- monoclinic CdAl4SbAsP2Se [Pm]: HSE06 mixing energy relative to CdAl4SbAs3Se and CdAl4SbP3Se in the Pm structure 0.104 meV atom⁻¹